Simulation summary

According to r²SCAN+rVV10, GaN(0001), with NH2 on three in four of the top Ga atoms and NH3 on the rest, after replacing 5.7 NH2 per nm² by Cl (1.05 nm² cell) (remark: the polar slab has an unscreened field) has a broken back-bond count per simulation cell of 0.